Computed values

Within SevenNet-0+D3(BJ) (machine-learned potential), ZnLiNaTe₂ [No. 156] is found to have a c44 of 9.89 GPa, a ν (Hill average) of 0.323, a speed of sound (longitudinal, polycrystalline) of 3.093 km/s, a transverse sound velocity vt of the polycrystalline aggregate of 1.582 km/s and a Debye characteristic temperature from elastic data of 180.4 K. Within SCAN, Ag₆Si₂O₇ [No. 13] (+3% uniaxial strain along [010]) is found to have a theoretical bandgap energy of 0.5 eV. α-O [No. 12] (-1% uniaxial strain along [010]) was studied in r2SCAN+D3(BJ) (remark: doubtful: a reported test of magnetic order or of stability may not show what is said of it), where its net magnetic moment μ equals 1.0 Bohr magnetons per atom. MoTiSe₄ [No. 8] was studied in HSE06+D3(BJ), where its DOS within ~0.2 eV of EF equals 0.239 states/eV per atom. NbCdI4 [C2/m] was studied in LDA, where its average volume per atom equals 31 Å³/atom. Within WC, SnAl₂Te [No. 122] (remark: doubtful) is found to have an electron band mass of 0.16 m_e. ordered W₀.₆Mo₀.₄Ru [No. 123] was studied in r2SCAN, where its DOS within ~0.2 eV of EF equals 0.956 states/eV per atom. Within r2SCAN+SOC, SnLa₂O₂ [No. 139] is found to have an average volume per atom of 24 Å³/atom. Within r2SCAN+D3(BJ), C₅H₅N₃O [No. 2] (at 2 GPa) is found to have a lowest zone-center optical phonon frequency (negative if imaginary) of 59.62 cm-1. Within r2SCAN, Cu₄TaMg [No. 216] (-0.75% biaxial strain in the (001) plane) is found to have a DOS within ~0.2 eV of EF of 0.622 states/eV per atom, a ΔE vs. the undeformed cell of 1.176 meV atom⁻¹ and an average of the two in-plane principal stresses (tension taken as positive) of -1.694 GPa. Within MACE-MPA-0 (machine-learned potential), Al₃Ru₄Ti [No. 65] is found to have an average volume per atom of 14 Å³/atom. Sn₂ZnCdRb₄ [No. 12] was studied in PBEsol, where its formation energy per atom equals -0.2 eV per atom. Within PBEsol, Pd₅FeV₂ [No. 115] (remark: doubtful) is found to have a DOS within ~0.2 eV of EF of 0.963 states/eV per atom, a spin polarization near the Fermi level of -56.08 % and a maximum local spin moment of 2.484 μB. ZnGe3C2 [P3m1] was studied in PET-MAD-S 1.6 (machine-learned potential), where its G_VRH equals 38.46 GPa, its Hill-averaged Young's modulus equals 101.8 GPa, its c11 equals 144.8 GPa, its c12 equals 72.20 GPa, its c13 equals 64.98 GPa and its c33 equals 170.4 GPa. Within PET-OMAD-S (machine-learned potential), θ-Al₂O₃ [No. 12] (+2.25% shear strain between [100] and [010]) is found to have a ΔE vs. the undeformed cell of 1.788 meV atom⁻¹ and a tangential stress of 2.725 GPa. Within HSE06+D3(BJ), C12H12CrO6 [R3] (at 1.5 GPa) is found to have a theoretical smallest direct gap of 4.478 eV. WSrO₄ [No. 13] (-1.5% uniaxial strain along [001]) was studied in HSE06, where its theoretical smallest direct gap equals 4.937 eV. Within LDA, CuMg₂Sr [No. 63] (remark: doubtful: the k-mesh, or the interpolation on it, may be too coarse) is found to have a DOS within ~0.2 eV of EF of 0.573 states/eV per atom. Al₂Cd₂Se₃Te₂ [No. 164] (-3% biaxial strain in the (0001) plane) was studied in rev-vdW-DF2, where its average volume per atom equals 26 Å³/atom. Mo2Si [P-31m] (-1.5% biaxial strain in the (0001) plane) was studied in r2SCAN, where its lattice parameter a equals 5.776 Å, its lattice constant c equals 5.433 Å, its calculated density equals 6.982 g cm⁻³, its ⟨dNN⟩ equals 2.411 Å, its shortest center-to-vertex distance in the Si coordination polyhedron equals 2.461 Å and its distance from Si to its farthest first-shell neighbor equals 2.475 Å. Sb₂S₂Te [No. 139] was studied in r2SCAN+D4, where its average volume per atom equals 25 Å³/atom. Within rVV10, C₂H₁₂F₆N₆Ti [No. 12] (+2.4% biaxial strain in the (001) plane) is found to have an average volume per atom of 10 Å³/atom. Within r2SCAN, Ag2YGaGeO6 [C2] (at 3 GPa) is found to have an orientationally averaged effective hole mass (harmonic average) of 1.931 m_e. Within B1WC, W₂Mo₂S₇Te [No. 156] is found to have a theoretical smallest direct gap of 1.970 eV. PdCoIr₂Si₂ [No. 156] was studied in r2SCAN, where its average volume per atom equals 13 Å³/atom. Within HSE06, Ge₃SnSe₂Te₂ [No. 99] is found to have a lattice parameter a of 4.175 Å, a lattice constant c of 12.04 Å, a calculated density of 5.933 g cm⁻³, a ⟨dNN⟩ of 2.715 Å, a shortest center-to-vertex distance in the Sn coordination polyhedron of 2.965 Å and a distance from Sn to its farthest first-shell neighbor of 3.146 Å. Within PBEsol, HfSc₅N₆ [No. 12] (-1.5% uniaxial strain along [100]) is found to have a DOS within ~0.4 eV of EF of 0.120 states/eV per atom, a ΔE vs. the undeformed cell of 3.428 meV atom⁻¹ and an axial stress under uniaxial loading (tensile positive) of -6.371 GPa. Within PBEsol, Al₂CuPS₂ [No. 119] is found to have an electron band mass of 0.36 m_e. Within LDA, ordered NbSe₀.₇₅S₁.₂₅ [No. 8] (Cm order with 50% unlike pairs) (remark: doubtful: it includes the strain energy of another functional's geometry) is found to have an energy relative to the Cm ordering with 58% unlike pairs of 1.263 meV atom⁻¹. Within HSE06, BiScPb₂O₆ [No. 148] (+0.75% uniaxial strain along [0001]) is found to have a lattice parameter a of 5.844 Å, a lattice constant c of 14.36 Å, a calculated density of 8.966 g cm⁻³, a ⟨dNN⟩ of 2.186 Å, a shortest center-to-vertex distance in the Sc coordination polyhedron of 2.114 Å and a distance from Sc to its farthest first-shell neighbor of 2.114 Å. VS₂ [No. 164] was studied in mTASK, where its DOS within ~0.2 eV of EF equals 0.683 states/eV per atom and its mean Fermi velocity ⟨vF⟩ equals 3.337 10⁵ m/s. Within AM05, Zr₃HfSiC₂ [No. 63] is found to have a DOS within ~0.4 eV of EF of 0.472 states/eV per atom.